Simulation summary

When the cubic K3SbS3 (201) surface (space group #198) is calculated with r2SCAN+rVV10, the specific surface energy is 0.4 J m-2.
We ran r²SCAN on the (201) surface of Mg2Te3O8 (space group C2/c) and found that its specific surface energy is 0.5 J m-2.
We ran r2SCAN+U on the Ruddlesden–Popper Ti2Sr3O7 (110) surface (space group #139) and found that its specific surface energy is 1.1 J m-2.
When the orthorhombic ordered Sr0.5Ca0.5TiO3 (201) surface (space group #63) is calculated with r2SCAN+rVV10, the specific surface energy is 1.5 J m-2.
When the α-CF4 (10-1) surface (space group #15) is calculated with r2SCAN+rVV10, the specific surface energy is 0.1 J m-2.
When the (11-2) surface of Y4Pd2InGe4 (space group C2/m) is calculated with r²SCAN, the specific surface energy is 1.2 J m-2.
We ran r2SCAN+rVV10 on the monoclinic ReCs5O6 (11-1) surface (space group #12) and found that its specific surface energy is 0.5 J m-2.
When the tetragonal SnIn2ZnP4 (101) surface (space group #121) is calculated with r²SCAN, the specific surface energy is 0.8 J m-2.
We ran r2SCAN+rVV10 on the tetragonal ordered Mg0.5Zn0.5SnAs2 (102) surface (space group #82) and found that its specific surface energy is 0.8 J m-2.
We ran r2SCAN+rVV10 on the orthorhombic AuRbS (110) surface (space group #63) and found that its specific surface energy is 0.3 J m-2.
When the tetragonal Zr5Si3 (411) surface (space group #140) is calculated with r²SCAN, the specific surface energy is 1.9 J m-2.
When the B2 AlCo (110) surface (space group #221) is calculated with r2SCAN+rVV10, the specific surface energy is 2.6 J m-2.